First-principles data

DFT-PBEsol gives YAl3N4 [Pm-3m] (using the YSc3N4 cell parameters) a calculated VBM–CBM gap of 0.5 eV. GW (G0W0 from PBE) predicts that Sr2AlSbO6 [Fm-3m] has a calculated VBM–CBM gap of 4.3 eV.